Calculated properties

1. amorphous SiO2 with 4.1 OH/nm², tetrakis(dimethylamido)hafnium adsorbed on a full inhibitor layer of pivalic acid (bound by tBuCOOH + OH* → C5H9O2* + H2O; 2.8 per nm²), less one molecule per cell,, 1.45 nm² surface unit cell: transition-state theory on optB88-vdW//r²SCAN+rVV10 (remark: not checked against measurements; one patch of a glass that a learned potential made; the slab has a lower form; with estimated vibrations) Arrhenius activation energy for molecular desorption (250 °C) 1.21 eV, log10 of the molecular desorption rate constant in s⁻¹ at 150 °C 4.7, log10 of the molecular desorption rate constant in s⁻¹ at 250 °C 7.5, log10 of the molecular desorption rate constant in s⁻¹ at 350 °C 9.3